Relaxed structures from a DFT study of interstitial O near the interface of HfO2 on Si(001)

They can include metastable forms and reference structures, such as a clean host or a free molecule. Learned potentials proposed many of the starting structures, and made any amorphous part.

A periodic cell (H4Hf39O91Si104), relaxed in HSE06:
238
Lattice="10.8885 0 0 0 10.8885 0 -0.3885 -0.5417 31.6355" pbc="T T T"
O 1.322 9.366 0.188
O 1.171 4.152 0.313
Si 7.635 8.404 0.419
Si 0.151 10.494 0.409
Si 5.364 10.726 0.448
Si 2.388 3.086 0.572
Si 5.818 4.985 0.747
Si 10.853 5.202 0.659
Si 2.38 8.237 0.715
Si 7.428 3.196 0.776
Si 1.213 1.33 1.693
Si 9.318 9.503 1.714
Si 6.518 1.354 1.871
Si 3.957 4.127 1.945
Si 9.285 4.053 1.94
Si 6.675 6.815 1.912
Si 3.915 9.527 1.891
Si 1.117 6.765 1.979
Si 7.999 0.003 3.125
Si 10.703 2.624 3.15
Si 2.532 0.037 3.183
Si 5.261 8.147 3.237
Si 10.609 8.172 3.212
Si 5.196 2.679 3.296
Si 2.564 5.465 3.28
Si 8.029 5.494 3.305
Si 9.331 1.332 4.548
Si 1.162 4.04 4.527
Si 1.136 9.546 4.523
Si 6.642 9.541 4.53
Si 3.847 1.341 4.634
Si 6.604 4.089 4.577
Si 3.885 6.833 4.626
Si 9.356 6.832 4.66
Si 5.264 -0.018 5.916
Si 10.675 -0.011 5.92
Si 2.491 2.722 5.946
Si 7.977 2.715 5.905
Si 5.24 5.442 5.947
Si 10.731 5.425 5.923
Si 2.492 8.195 5.92
Si 7.958 8.196 5.943
Si 1.133 1.36 7.281
Si 6.608 1.36 7.28
Si 3.859 4.086 7.297
Si 9.337 4.082 7.259
Si 1.169 6.804 7.298
Si 6.599 6.826 7.28
Si 3.881 9.529 7.269
Si 9.319 9.537 7.304
Si 2.518 0.006 8.606
Si 5.225 2.714 8.63
Si 10.68 2.732 8.632
Si 7.976 5.459 8.595
Si 5.222 8.164 8.635
Si 10.674 8.163 8.643
Si 7.956 0.005 8.662
Si 2.523 5.453 8.673
Si 6.593 4.12 9.932
Si 3.85 1.351 9.992
Si 9.326 1.388 9.992
Si 1.144 4.078 10.014
Si 3.895 6.812 10.026
Si 9.311 6.797 9.996
Si 1.171 9.537 9.966
Si 6.564 9.527 10.005
Si 10.722 0.031 11.315
Si 7.94 2.784 11.281
Si 7.904 8.124 11.341
Si 2.521 8.194 11.343
Si 5.19 -0.003 11.365
Si 2.506 2.708 11.369
Si 5.26 5.428 11.359
Si 10.676 5.451 11.363
Si 6.549 1.462 12.604
Si 9.315 9.534 12.557
Si 3.903 4.051 12.705
Si 9.256 4.119 12.694
Si 1.198 6.805 12.686
Si 1.15 1.371 12.767
Si 6.568 6.774 12.782
Si 3.836 9.529 12.772
Si 7.948 0.074 13.792
Si 10.662 8.196 13.915
Si 10.617 2.778 14.03
Si 2.594 5.436 14.047
Si 5.258 2.735 14.118
Si 5.157 8.113 14.126
Si 2.511 0.025 14.178
Si 7.947 5.423 14.166
Si 6.631 9.624 15.128
Si 9.206 1.362 15.271
Si 1.03 4.242 15.33
Si 9.392 6.861 15.356
Si 1.097 9.453 15.386
Si 4.008 1.291 15.54
Si 6.582 4.069 15.587
Si 3.867 6.725 15.609
Si 8.084 8.43 16.407
Si 10.339 -0.226 16.523
O 1.698 3.27 16.484
Si 1.939 7.651 16.624
Si 0.221 5.977 16.665
Si 5.565 -0.004 16.757
Si 7.666 2.331 16.763
Si 3.108 2.79 17.089
Si 5.137 5.245 17.091
O 9.173 9.56 17.164
O 6.636 1.139 17.297
O 7.008 7.737 17.357
O 4.07 4.038 17.552
H 8.388 2.861 17.943
O -0.215 0.434 17.995
H 2.154 8.077 18.025
O 5.018 9.951 18.009
O -0.044 5.422 18.159
O 2.76 2.139 18.54
O 5.717 5.841 18.5
Hf 5.998 7.982 19.074
Hf 9.307 10.215 19.273
Hf 1.079 1.373 19.491
O 7.757 9.011 19.459
O 3.913 7.871 19.596
O 1.723 10.267 19.558
O -0.217 2.829 19.779
Hf 3.715 9.975 19.757
O 8.168 0.864 19.895
O 6.024 3.173 19.852
Hf 10.179 4.836 19.937
O 8.657 6.151 19.859
O 4.509 0.972 20.182
Hf 4.084 3.104 20.255
O 10.17 8.73 20.271
O 2.562 4.471 20.508
Hf 6.875 4.941 20.463
O 8.58 3.767 20.657
O 6.587 7.09 20.748
O 5.502 9.561 20.683
O 10.553 0.366 20.767
Hf 6.403 0.584 20.895
O 2.125 1.885 21.136
O 4.869 5.047 21.116
Hf 3.362 6.548 21.145
Hf 8.464 7.809 21.158
Hf 9.249 2 21.377
O 0.405 5.243 21.525
Hf 0.888 9.543 21.494
O 1.544 7.609 21.593
O 2.968 10.025 21.674
O 7.583 9.936 21.94
O 7.336 1.881 22.178
O 4.15 2.821 22.291
Hf 1.703 3.755 22.285
O 9.177 6.307 22.425
O 4.433 7.584 22.362
O 6.955 4.896 22.519
O -0.179 2.781 22.568
O 5.307 0.348 22.743
Hf 3.274 0.837 22.747
O 10.164 8.688 22.794
Hf 5.702 9 22.838
O 3.062 5.376 22.948
Hf 0.194 6.722 23.003
O 7.465 7.944 23.241
O 1.069 -0.331 23.31
Hf 5.071 4.495 23.256
O 9.266 0.731 23.398
O 2.089 2.204 23.694
Hf 8.646 9.731 23.743
Hf 7.881 5.981 24.03
Hf 0.256 1.433 24.097
Hf 6.802 1.451 24.11
O 0.891 5.006 24.063
O 6.077 3.229 24.44
O 1.656 7.689 24.357
O 3.331 -0.301 24.509
O 5.782 5.974 24.531
O 6.741 10.317 24.538
O 9.969 6.624 24.845
O 4.999 8.549 24.788
Hf 2.643 5.954 24.953
O 3.72 4.215 25.108
O 8.585 4.403 25.229
Hf 1.692 9.547 25.276
O 0.28 2.82 25.549
O 5.135 1.32 25.588
O 8.956 9.586 25.709
O 0.773 0.372 25.816
O 8.034 1.488 25.769
Hf 10.55 4.763 25.775
O 7.691 7.034 25.849
Hf 4.821 10.254 25.911
Hf 5.716 7.213 26.138
Hf 4.4 2.965 26.438
O 1.443 5.62 26.55
O 3.686 6.797 26.494
Hf 9.461 7.737 26.581
Hf 7.819 3.262 26.843
O 0.398 8.665 26.76
O 3.096 9.458 26.801
O 5.956 4.157 26.926
O 6.256 9.152 27.072
Hf 8.051 -0.164 27.299
Hf 0.508 1.795 27.371
O 2.536 2.671 27.368
O 9.799 3.353 27.36
O 9.93 5.954 27.515
O 4.535 0.298 27.943
O 9.854 0.463 27.871
O 7.127 1.667 28.009
Hf 2.353 6.635 28.119
O 6.148 6.699 28.144
O 8.939 8.872 28.214
O 1.463 0.191 28.568
O 7.851 4.29 28.746
O 3.696 5.259 28.688
Hf -0.038 9.696 28.709
O 4.763 2.919 28.798
Hf 3.155 9.904 28.807
Hf 5.88 4.851 28.907
Hf 10.107 4.593 29.026
O 1.683 8.435 29.015
O 0.551 2.954 29.097
O 6.98 -0.468 29.187
Hf 2.52 3.602 29.179
O 1.225 5.34 29.189
Hf 6.397 8.463 29.191
Hf 5.68 1.133 29.28
O 4.425 8.445 29.276
O 7.501 7.376 30.537
O 10.219 10.238 30.524
O 4.463 -0.02 30.661
O 2.766 2.441 30.783
O 5.375 4.851 30.821
H 7.252 2.314 30.932
O 9.781 5.112 30.912
H 2.647 7.012 31.204
O 6.098 9.041 31.627

A periodic cell (H4Hf39O91Si104), relaxed in HSE06:
238
Lattice="10.8885 0 0 0 10.8885 0 -0.3885 -0.5417 31.6355" pbc="T T T"
O 1.32 9.364 0.186
O 1.173 4.144 0.306
Si 7.63 8.397 0.412
Si 0.153 10.495 0.407
Si 5.355 10.716 0.447
Si 2.395 3.084 0.562
Si 5.82 4.983 0.742
Si 10.86 5.198 0.66
Si 2.378 8.234 0.712
Si 7.429 3.193 0.769
Si 1.218 1.329 1.687
Si 9.316 9.499 1.704
Si 6.517 1.348 1.861
Si 9.289 4.047 1.935
Si 3.959 4.124 1.939
Si 6.677 6.81 1.909
Si 3.912 9.519 1.894
Si 1.121 6.76 1.98
Si 7.999 -0.003 3.118
Si 10.708 2.619 3.147
Si 2.529 0.034 3.179
Si 5.263 8.14 3.236
Si 10.608 8.168 3.203
Si 5.196 2.674 3.287
Si 2.569 5.46 3.278
Si 8.032 5.488 3.299
Si 9.333 1.325 4.541
Si 1.168 4.035 4.526
Si 1.134 9.541 4.516
Si 6.645 9.535 4.526
Si 3.846 1.338 4.624
Si 6.605 4.081 4.569
Si 3.889 6.826 4.626
Si 9.358 6.826 4.653
Si 5.261 -0.021 5.903
Si 10.675 -0.019 5.915
Si 2.498 2.717 5.946
Si 7.978 2.709 5.898
Si 5.245 5.434 5.944
Si 10.733 5.42 5.917
Si 2.491 8.191 5.913
Si 7.962 8.187 5.939
Si 1.134 1.354 7.274
Si 6.602 1.354 7.267
Si 3.87 4.079 7.299
Si 9.338 4.077 7.251
Si 1.171 6.799 7.29
Si 6.606 6.815 7.277
Si 3.881 9.526 7.258
Si 9.321 9.527 7.302
Si 2.521 0.003 8.599
Si 7.942 -0.005 8.643
Si 5.242 2.712 8.638
Si 10.678 2.725 8.622
Si 7.984 5.449 8.599
Si 5.225 8.159 8.618
Si 10.678 8.151 8.644
Si 2.524 5.448 8.662
Si 3.855 1.349 9.984
Si 9.303 1.382 9.963
Si 1.141 4.077 10.001
Si 6.619 4.109 9.955
Si 3.9 6.809 10.006
Si 9.319 6.782 10.005
Si 1.175 9.532 9.959
Si 6.565 9.512 9.996
Si 10.681 0.019 11.271
Si 2.503 2.711 11.349
Si 7.975 2.771 11.315
Si 5.266 5.435 11.346
Si 7.903 8.111 11.339
Si 2.533 8.186 11.327
Si 5.195 -0.012 11.351
Si 10.684 5.434 11.379
Si 6.556 1.438 12.602
Si 9.312 9.52 12.556
Si 1.092 1.375 12.691
Si 3.896 4.069 12.679
Si 1.217 6.801 12.676
Si 9.309 4.089 12.759
Si 6.578 6.759 12.789
Si 3.841 9.524 12.755
Si 7.965 0.068 13.804
Si 10.665 8.172 13.904
Si 2.415 0.019 14.054
Si 5.239 2.732 14.071
Si 10.71 2.766 14.122
Si 2.613 5.454 14.051
Si 5.174 8.123 14.123
Si 7.947 5.387 14.185
Si 6.683 9.584 15.142
Si 9.237 1.338 15.286
Si 9.45 6.79 15.349
Si 3.693 1.497 15.365
Si 1.086 9.447 15.37
Si 1.209 4.197 15.454
Si 6.554 4.016 15.585
Si 3.894 6.742 15.602
Si 8.123 8.334 16.404
O 4.293 0.468 16.496
Si 10.312 10.602 16.544
Si 1.965 7.66 16.613
Si 0.286 5.936 16.696
Si 7.681 2.294 16.763
Si 2.769 3.086 16.821
Si 5.715 -0.169 16.907
Si 5.102 5.207 17.074
O 9.166 9.486 17.18
O 6.711 1.066 17.333
O 7.047 7.585 17.316
O 3.951 4.06 17.499
H 8.376 2.873 17.938
O 10.608 0.377 18.019
H 2.192 8.117 18.004
O 5.276 9.739 18.135
O 2.262 2.318 18.164
O -0.036 5.431 18.194
O 5.708 5.733 18.503
Hf 6.035 7.899 19.025
Hf 9.257 10.188 19.314
Hf 1.045 1.366 19.436
O 7.764 8.911 19.432
O 1.741 10.279 19.549
O 3.958 7.858 19.598
Hf 3.749 9.96 19.748
O 10.615 2.805 19.787
O 8.116 0.849 19.907
O 4.39 1.034 19.934
O 8.607 6.1 19.872
Hf 10.152 4.822 19.953
O 6.019 2.989 20.072
Hf 3.999 3.148 20.267
O 10.153 8.717 20.318
O 2.536 4.545 20.499
Hf 6.882 4.912 20.504
O 8.558 3.739 20.676
O 5.513 9.71 20.733
O 10.532 0.347 20.766
Hf 6.29 0.848 20.82
O 6.56 7.069 20.774
O 2.148 1.966 21.042
O 4.861 5.029 21.093
Hf 3.381 6.597 21.16
Hf 8.413 7.821 21.19
Hf 9.258 1.97 21.387
O 0.376 5.258 21.533
Hf 0.895 9.56 21.478
O 1.56 7.625 21.59
O 2.985 10.05 21.648
O 7.672 9.871 21.908
O 7.363 1.899 22.218
O 4.086 2.859 22.272
Hf 1.689 3.795 22.282
O 9.174 6.33 22.439
O 4.458 7.638 22.364
O 6.946 4.892 22.539
O -0.18 2.798 22.559
O 5.273 0.47 22.694
Hf 3.225 0.841 22.765
Hf 5.738 9.085 22.793
O 3.065 5.414 22.948
O 10.23 8.719 22.863
Hf 0.193 6.75 23.004
O 1.125 -0.254 23.264
Hf 5.045 4.519 23.257
O 7.459 7.942 23.263
O 9.295 0.737 23.402
O 2.074 2.247 23.676
Hf 8.664 9.741 23.729
Hf 7.881 5.993 24.044
Hf 0.252 1.465 24.097
Hf 6.792 1.468 24.121
O 0.894 5.032 24.067
O 1.664 7.717 24.358
O 6.723 10.334 24.444
O 3.338 -0.273 24.514
O 5.98 3.22 24.451
O 5.779 5.976 24.536
O 5.007 8.572 24.789
O 9.968 6.636 24.854
Hf 2.641 5.986 24.96
O 3.7 4.244 25.102
O 8.585 4.401 25.24
Hf 1.692 9.564 25.28
O 5.162 1.304 25.631
O 0.29 2.845 25.553
O 8.901 9.594 25.721
O 0.769 0.389 25.801
O 8.02 1.494 25.779
Hf 10.554 4.788 25.782
O 7.693 7.028 25.864
Hf 4.81 10.249 25.927
Hf 5.718 7.233 26.123
Hf 4.43 2.989 26.402
O 3.694 6.819 26.498
O 1.448 5.652 26.56
Hf 9.454 7.757 26.584
O 0.385 8.703 26.745
O 3.081 9.478 26.805
Hf 7.845 3.266 26.875
O 5.983 4.162 26.926
O 6.263 9.17 27.073
Hf 8.056 -0.157 27.325
Hf 0.528 1.812 27.37
O 2.562 2.677 27.352
O 9.822 3.371 27.372
O 9.938 5.975 27.524
O 9.866 0.482 27.869
O 4.54 0.287 27.967
O 7.146 1.673 28.041
Hf 2.381 6.654 28.131
O 6.153 6.709 28.138
O 8.949 8.888 28.226
O 1.471 0.207 28.567
O 3.721 5.265 28.68
Hf -0.034 9.712 28.706
O 4.777 2.924 28.797
O 7.866 4.3 28.758
Hf 3.153 9.918 28.828
Hf 5.896 4.862 28.906
Hf 10.142 4.614 29.032
O 1.673 8.448 29.012
O 0.581 2.967 29.092
O 6.974 -0.47 29.206
Hf 2.554 3.604 29.165
O 1.254 5.35 29.196
Hf 6.377 8.463 29.193
Hf 5.683 1.139 29.291
O 4.398 8.419 29.256
O 7.489 7.37 30.528
O 10.226 10.252 30.523
O 4.444 -0.039 30.658
O 2.781 2.443 30.776
O 5.379 4.855 30.818
H 7.255 2.314 30.926
O 9.794 5.124 30.915
H 2.646 7.013 31.199
O 6.083 9.027 31.619

A periodic cell (H4Hf39O91Si104, charge -1, net moment 1 μB), relaxed in HSE06:
238
Lattice="10.8885 0 0 0 10.8885 0 -0.3885 -0.5417 31.6355" pbc="T T T"
O 1.291 9.392 0.17
O 1.148 4.176 0.324
Si 7.621 8.435 0.394
Si 0.114 10.514 0.376
Si 5.345 10.762 0.415
Si 2.37 3.114 0.562
Si 10.836 5.236 0.648
Si 5.797 5.007 0.732
Si 2.353 8.267 0.694
Si 7.411 3.222 0.762
Si 1.182 1.353 1.665
Si 9.293 9.531 1.703
Si 6.493 1.382 1.854
Si 9.262 4.085 1.926
Si 3.937 4.153 1.938
Si 6.652 6.844 1.888
Si 3.889 9.561 1.863
Si 1.096 6.797 1.971
Si 7.971 0.029 3.11
Si 10.679 2.65 3.131
Si 2.5 0.061 3.161
Si 5.233 8.175 3.212
Si 10.582 8.198 3.201
Si 5.172 2.702 3.285
Si 2.542 5.493 3.268
Si 7.999 5.521 3.29
Si 9.304 1.36 4.532
Si 1.138 4.065 4.511
Si 1.108 9.571 4.51
Si 6.613 9.564 4.512
Si 3.817 1.363 4.616
Si 6.577 4.113 4.566
Si 3.86 6.862 4.611
Si 9.327 6.855 4.648
Si 5.234 0.003 5.9
Si 10.644 0.013 5.906
Si 2.466 2.747 5.931
Si 7.949 2.738 5.896
Si 10.702 5.444 5.91
Si 5.21 5.467 5.934
Si 2.462 8.217 5.909
Si 7.927 8.219 5.929
Si 1.102 1.387 7.262
Si 6.577 1.379 7.269
Si 3.834 4.107 7.288
Si 9.31 4.103 7.25
Si 1.139 6.822 7.287
Si 6.569 6.848 7.268
Si 3.851 9.551 7.256
Si 9.286 9.558 7.293
Si 2.488 0.036 8.584
Si 5.202 2.736 8.628
Si 10.647 2.747 8.624
Si 7.945 5.48 8.583
Si 5.19 8.184 8.624
Si 10.638 8.178 8.631
Si 7.923 0.023 8.656
Si 2.487 5.465 8.664
Si 6.582 4.135 9.933
Si 1.136 9.569 9.934
Si 3.813 1.376 9.982
Si 9.294 1.404 9.99
Si 1.105 4.092 10.012
Si 3.864 6.823 10.009
Si 9.271 6.813 9.991
Si 6.527 9.546 10
Si 10.687 0.04 11.309
Si 7.931 2.803 11.299
Si 5.235 5.439 11.345
Si 7.863 8.141 11.34
Si 2.481 8.222 11.294
Si 5.153 0.023 11.356
Si 2.466 2.721 11.371
Si 10.624 5.456 11.361
Si 6.515 1.486 12.6
Si 1.149 6.845 12.625
Si 9.278 9.544 12.561
Si 3.877 4.065 12.691
Si 3.789 9.538 12.734
Si 1.111 1.37 12.773
Si 9.248 4.116 12.752
Si 6.539 6.781 12.783
Si 7.908 0.098 13.792
Si 10.605 8.175 13.909
Si 2.558 5.509 13.955
Si 5.218 2.74 14.128
Si 10.632 2.774 14.106
Si 5.107 8.141 14.093
Si 2.47 0.002 14.163
Si 7.89 5.42 14.196
Si 6.569 9.642 15.083
Si 9.122 1.39 15.309
Si 1.19 4.217 15.312
Si 9.355 6.838 15.383
Si 1.028 9.447 15.369
Si 3.9 1.333 15.52
Si 3.79 6.771 15.547
Si 6.475 4.111 15.635
Si 7.975 8.418 16.42
Si 10.243 -0.257 16.489
Si 1.892 7.665 16.623
Si 2.711 3.048 16.67
Si 0.252 5.907 16.652
Si 7.565 2.384 16.813
Si 4.923 5.282 17.091
O 9.072 9.545 17.134
O 6.511 1.238 17.381
O 3.805 4.071 17.416
O 6.942 7.692 17.387
Si 5.031 0.54 17.492
O 1.767 2.352 17.763
H 8.355 2.911 17.95
O 10.61 0.326 17.976
H 2.181 8.074 18.016
O -0.036 5.342 18.139
O 5.13 9.907 18.16
O 5.406 5.953 18.501
O 4.077 1.168 18.681
Hf 5.931 8.012 19.105
Hf 1.091 1.359 19.308
Hf 9.306 10.172 19.255
O 7.757 8.959 19.479
O 1.815 10.251 19.537
O 6.075 3.334 19.68
O 3.905 8.002 19.716
O 10.59 2.734 19.753
O 8.63 6.08 19.763
O 8.183 0.843 19.899
Hf 10.184 4.748 19.905
Hf 3.794 10.239 19.93
O 10.283 8.643 20.035
Hf 4.238 3.045 20.311
O 2.801 4.507 20.432
Hf 6.944 4.919 20.565
O 2.262 2.09 20.726
O 8.607 3.735 20.699
O 10.589 0.272 20.764
O 5.552 9.501 20.833
O 6.62 7.12 20.89
O 4.716 0.988 21.013
Hf 6.661 0.351 21.132
Hf 3.418 6.484 21.081
Hf 8.627 7.712 21.056
Hf 9.333 1.976 21.343
O 5.01 4.999 21.284
O 0.555 5.083 21.405
Hf 0.955 9.456 21.37
O 1.637 7.519 21.499
O 2.848 10.233 21.804
O 7.994 9.828 21.901
O 7.401 1.864 22.199
Hf 1.858 3.61 22.183
O 9.263 6.083 22.299
O 4.088 2.88 22.423
O 10.256 8.358 22.417
O -0.097 2.712 22.539
O 4.366 7.488 22.468
O 7.061 4.708 22.624
Hf 5.872 8.613 22.764
O 3.065 5.306 22.916
Hf 0.298 6.532 22.886
Hf 3.734 0.782 23.009
O 5.812 -0.049 23.147
Hf 5.155 4.424 23.345
O 7.749 7.9 23.268
O 9.225 0.775 23.447
O 2.06 1.825 23.417
Hf 9.211 9.629 23.549
O 0.478 10.187 23.519
O 0.933 4.901 24.041
Hf 7.986 5.934 23.997
Hf 0.26 1.396 24.132
Hf 7.212 1.406 24.233
O 1.631 7.579 24.29
O 3.276 10.124 24.341
O 5.846 5.997 24.452
O 6.157 2.997 24.595
O 10.007 6.617 24.752
O 5.411 8.642 24.757
Hf 2.673 5.918 24.895
O 3.789 4.19 25.101
O 4.272 1.302 25.17
O 8.659 4.395 25.206
Hf 1.611 9.436 25.25
O 0.391 2.82 25.521
O 8.877 9.52 25.491
O 6.596 0.132 25.674
O 0.925 0.394 25.827
O 8.488 1.667 25.787
Hf -0.273 4.757 25.753
Hf 4.728 10.258 25.831
O 7.721 6.892 25.883
Hf 5.771 7.187 26.167
Hf 4.379 2.86 26.386
O 3.724 6.831 26.392
O 1.496 5.627 26.523
Hf 9.434 7.715 26.528
O 0.356 8.657 26.726
Hf 7.87 3.32 26.847
O 3.049 9.408 26.806
O 5.956 4.131 26.922
Hf 7.972 -0.148 27.171
O 6.106 9.002 27.151
O 9.888 3.421 27.341
Hf 0.515 1.8 27.367
O 2.548 2.713 27.367
O 9.977 5.99 27.483
O 4.485 0.369 27.839
O 9.859 0.463 27.795
O 7.071 1.701 27.887
Hf 2.403 6.677 28.077
O 8.906 8.903 28.091
O 6.144 6.662 28.178
O 1.435 0.21 28.588
O 7.894 4.3 28.737
O 3.723 5.296 28.655
Hf -0.101 9.722 28.662
Hf 3.102 9.913 28.746
O 4.75 2.925 28.831
Hf 5.889 4.813 28.887
Hf 10.17 4.641 29.008
O 1.635 8.454 28.974
O 6.941 -0.461 29.101
O 0.581 2.985 29.105
Hf 5.66 1.129 29.203
Hf 2.552 3.638 29.164
O 1.265 5.389 29.164
Hf 6.303 8.462 29.173
O 4.328 8.423 29.296
O 7.5 7.421 30.518
O 10.16 10.234 30.494
O 4.472 0.007 30.618
O 2.759 2.479 30.786
O 5.354 4.861 30.807
H 7.244 2.339 30.923
O 9.794 5.157 30.894
H 2.614 7.033 31.188
O 6.074 9.068 31.618

A periodic cell (H4Hf39O91Si104, charge -2), relaxed in HSE06:
238
Lattice="10.8885 0 0 0 10.8885 0 -0.3885 -0.5417 31.6355" pbc="T T T"
O 6.581 9.714 0.113
O 1.373 9.44 0.169
O 1.188 4.207 0.35
Si 7.675 8.484 0.424
Si 0.159 10.52 0.377
Si 5.484 10.876 0.526
Si 2.396 3.124 0.575
Si 10.864 5.261 0.647
Si 5.853 5.017 0.74
Si 2.435 8.317 0.703
Si 7.485 3.251 0.81
Si 1.21 1.372 1.681
Si 9.363 9.543 1.739
Si 3.988 4.159 1.941
Si 6.696 6.871 1.894
Si 3.964 9.621 1.877
Si 6.602 1.446 1.979
Si 9.316 4.127 1.972
Si 1.154 6.832 1.954
Si 8.061 0.047 3.173
Si 2.545 0.089 3.178
Si 10.727 2.676 3.161
Si 5.282 8.207 3.226
Si 10.651 8.214 3.225
Si 5.22 2.749 3.341
Si 2.59 5.515 3.26
Si 8.039 5.561 3.317
Si 1.192 4.094 4.527
Si 1.163 9.597 4.535
Si 6.665 9.584 4.54
Si 3.856 1.391 4.643
Si 9.373 1.386 4.583
Si 6.623 4.158 4.608
Si 3.905 6.886 4.617
Si 9.376 6.884 4.671
Si 5.276 0.025 5.922
Si 10.704 0.034 5.945
Si 7.992 2.762 5.924
Si 10.746 5.464 5.928
Si 2.511 8.236 5.927
Si 2.508 2.776 5.958
Si 5.249 5.504 5.966
Si 7.975 8.242 5.959
Si 1.15 1.415 7.297
Si 6.617 1.402 7.292
Si 3.877 4.133 7.316
Si 9.353 4.126 7.275
Si 1.181 6.844 7.305
Si 6.611 6.876 7.299
Si 3.893 9.572 7.279
Si 9.331 9.583 7.321
Si 2.53 0.058 8.612
Si 7.984 5.498 8.608
Si 7.958 0.043 8.679
Si 5.243 2.756 8.652
Si 10.68 2.766 8.653
Si 2.523 5.487 8.688
Si 5.228 8.208 8.652
Si 10.68 8.197 8.655
Si 3.859 1.391 10.008
Si 9.32 1.423 10.019
Si 1.14 4.11 10.033
Si 6.62 4.154 9.96
Si 3.898 6.846 10.034
Si 9.31 6.831 10.014
Si 1.17 9.592 9.959
Si 6.564 9.565 10.026
Si 10.709 0.053 11.334
Si 7.95 2.812 11.336
Si 2.516 8.249 11.32
Si 5.189 0.034 11.388
Si 2.503 2.737 11.384
Si 5.268 5.459 11.367
Si 10.658 5.47 11.383
Si 7.896 8.154 11.361
Si 6.525 1.501 12.649
Si 1.177 6.873 12.639
Si 9.288 9.568 12.589
Si 3.902 4.088 12.707
Si 1.15 1.381 12.777
Si 9.279 4.127 12.77
Si 6.567 6.796 12.807
Si 3.828 9.549 12.775
Si 7.922 0.109 13.836
Si 10.617 8.186 13.923
Si 2.597 5.548 13.961
Si 10.69 2.795 14.103
Si 5.147 8.143 14.138
Si 2.5 0.025 14.184
Si 5.191 2.74 14.166
Si 7.907 5.418 14.212
Si 6.582 9.662 15.174
Si 9.204 1.4 15.299
Si 1.252 4.238 15.299
Si 9.387 6.822 15.393
Si 1.066 9.44 15.367
Si 3.874 1.348 15.613
Si 6.493 4.092 15.645
Si 3.834 6.753 15.596
Si 8.016 8.389 16.423
Si 10.289 -0.266 16.491
Si 0.277 5.895 16.649
Si 1.915 7.655 16.628
Si 2.675 3.061 16.732
Si 5.499 0.057 16.828
Si 7.641 2.377 16.78
O 9.112 9.532 17.117
Si 4.963 5.225 17.151
O 6.606 1.191 17.29
O 6.92 7.726 17.371
O 3.817 4.036 17.498
O 1.512 2.574 17.714
O 10.647 0.322 17.97
H 8.365 2.905 17.958
H 2.173 8.075 18.021
O -0.063 5.352 18.128
O 5.098 9.997 18.12
O 5.52 5.882 18.54
O 3.334 1.219 18.895
Hf 5.925 8.008 19.125
Hf 9.331 10.166 19.243
Hf 1.209 1.323 19.255
O 7.754 8.974 19.458
O 1.722 10.104 19.515
O 3.905 7.919 19.627
O 5.898 3.314 19.732
O 10.595 2.704 19.753
O 8.573 6.052 19.754
Hf 3.716 10.268 19.823
O 8.17 0.82 19.856
Hf 10.147 4.695 19.873
O 10.251 8.595 20.012
Hf 4.034 2.843 20.152
O 2.818 4.461 20.446
Hf 6.85 4.895 20.532
O 8.536 3.692 20.615
O 5.5 9.499 20.736
O 10.56 0.231 20.754
O 4.692 0.955 20.913
O 2.07 2.08 20.898
O 6.604 7.164 20.909
Hf 8.61 7.683 21.023
Hf 6.631 0.334 21.063
Hf 3.404 6.479 21.066
Hf 9.333 1.96 21.29
Hf 0.926 9.425 21.341
O 0.511 5.057 21.381
O 5.023 5.202 21.38
O 1.586 7.491 21.494
O 2.802 10.257 21.741
O 7.898 9.799 21.906
O 7.375 1.828 22.156
Hf 1.813 3.61 22.219
O 9.22 6.064 22.289
O 4.069 2.854 22.364
O 4.261 7.605 22.427
O 10.207 8.341 22.401
O -0.172 2.703 22.573
O 7.044 4.639 22.606
Hf 5.835 8.625 22.702
Hf 3.671 0.785 22.945
O 3.041 5.312 22.917
Hf 0.253 6.513 22.859
O 5.718 -0.054 23.084
Hf 5.111 4.403 23.294
O 7.706 7.888 23.293
O 9.178 0.726 23.431
O 2.031 1.835 23.489
Hf 9.146 9.591 23.534
O 0.439 10.161 23.517
O 0.891 4.88 24.019
Hf 7.924 5.913 23.959
Hf 0.211 1.367 24.117
Hf 7.179 1.395 24.177
O 1.585 7.55 24.287
O 3.208 10.141 24.314
O 5.788 5.988 24.41
O 6.178 2.996 24.665
O 9.96 6.596 24.741
O 5.352 8.614 24.723
Hf 2.637 5.887 24.87
O 4.274 1.294 25.148
O 3.741 4.149 25.065
O 8.618 4.374 25.158
Hf 1.554 9.414 25.205
O 0.338 2.791 25.516
O 8.863 9.481 25.491
O 6.592 0.06 25.564
O 8.458 1.637 25.75
Hf 10.555 4.717 25.722
O 0.866 0.36 25.832
Hf 4.7 10.251 25.764
O 7.663 6.833 25.895
Hf 5.716 7.173 26.139
Hf 4.348 2.848 26.366
O 3.677 6.765 26.4
O 1.438 5.557 26.486
Hf 9.383 7.676 26.503
O 0.316 8.619 26.729
O 3.036 9.332 26.735
Hf 7.774 3.316 26.761
O 5.875 4.192 26.9
Hf 7.927 -0.149 27.102
O 6.087 9.004 27.112
Hf 0.455 1.774 27.343
O 9.798 3.377 27.313
O 2.494 2.685 27.352
O 9.936 5.949 27.467
O 4.417 0.349 27.814
O 9.809 0.424 27.792
O 6.956 1.705 27.76
Hf 2.277 6.588 28.03
O 8.846 8.855 28.088
O 6.048 6.695 28.197
O 1.39 0.161 28.57
Hf -0.161 9.687 28.635
Hf 3.042 9.852 28.628
O 7.824 4.29 28.695
O 3.637 5.29 28.7
O 4.698 2.929 28.8
Hf 5.824 4.826 28.864
O 1.636 8.374 28.936
O 6.958 -0.411 29.042
Hf 10.07 4.582 28.981
O 0.506 2.935 29.092
Hf 2.484 3.598 29.148
O 1.172 5.324 29.142
Hf 6.361 8.509 29.138
Hf 5.604 1.124 29.16
O 4.434 8.689 29.449
O 7.515 7.484 30.538
O 10.164 10.187 30.499
O 4.7 0.261 30.808
O 2.726 2.461 30.775
O 5.386 4.843 30.813
O 9.775 5.11 30.894
H 7.347 2.334 30.995
H 2.694 7.076 31.199
